Simulation summary

DFT (PBEsol) gives V3Co3Ga2 (space group Pn-3m) an atomic volume of 11.8 Å3/atom.
DFT (r2SCAN) predicts that AlSiCN (space group P3m1) has a magnetization M of 0.00 μB/atom.
DFT (r2SCAN) gives a (10-10)-oriented surface of MAX-phase V2GeC an E_vac − EF of 4.05 eV.
DFT (r2SCAN) gives Zr5Pb3O (space group P63/mcm) a magnetization M of 0.00 μB/atom.
DFT (r2SCAN) predicts that LaRu2Ge2 (space group I4/mmm) has a mass per unit volume of 8.58 g/cm³, an energy above the convex hull of competing phases of -129 meV per atom, a cohesive energy per atom of 5.59 eV/atom and a DOS at the Fermi level of 0.38 per eV per atom.
hybrid DFT (HSE06) gives aragonite-type LaBO3 a calculated bandgap energy of 6.67 eV.
r2SCAN+DMFT at 600 K with a fixed double counting, paramagnetic predicts that LaMn6Ge6 (space group Cmmm) has a charge gap of the paramagnetic DMFT solution of 0.0 eV, a maximum root-mean-square z component of the instantaneous local moment in DMFT of 3.14 Bohr magnetons and a max. long-lived local moment mz (DMFT, PM phase) of 2.75 Bohr magnetons.
r2SCAN+U predicts that BaMn2Fe4O11 (space group Cc) has a G of 84 GPa and a Young's modulus E of 215 GPa.